First-principles data

When the band of the antisymmetric Si-O stretch of O bonded to two Si (one mode per cell) at the reacting site after the step O-H* + SiMe3(NMe2) → O-SiMe3* + HNMe2 on α-cristobalite SiO2(101) with 4.9 single silanols per nm² (1.6 nm² cell) is calculated with rev-vdW-DF2 (remark: such values missed their lab check in r2SCAN+rVV10; the product may have lower forms), the harmonic wavenumber is 1046 cm-1.